bare hexagonal La2O3(0001), O atom (bonded to Ru, and to La of the surface; one of 3 alike) of intact adsorbed RuO4, coverage 0.83 per nm² | r2SCAN+rVV10 | bond length O-Ru: 1.73 Å | bond length O-La (to the surface): 2.60 Å | height above the adsorbate-free surface's top heavy atom: 1.9 Å
(2×2)-O/Ru(0001) (0.25 ML, hcp hollow), surface O atom (bonded to Ru, and to Si of the adsorbate; 0.8 Å above the adsorbate-free surface's top heavy atom) beside reacted SiH2(NHtBu)2 (split into C8H20N2Si (on O and Ru) and 2 × H (on Ru)), areal coverage of 0.57 per square nanometer | r2SCAN+rVV10 (remark: other products may be lower) | bond length O-Ru: 2.02 Å | bond length O-Si (to the adsorbate): 1.63 Å
bare GaN(10-10), O atom (in O4Ru; bonded to Ru, and to 2 Ga of the surface) of reacted RuO4 (split into O3Ru (on Ga and N) and O (on Ga)), coverage 1.01 per nm² | r2SCAN+rVV10 (remark: other products may be lower) | bond length O-Ru: 2.14 Å | shortest bond length O-Ga (to the surface): 1.94 Å | longest bond length O-Ga (to the surface): 2.02 Å | height above the adsorbate-free surface's top heavy atom: 1.4 Å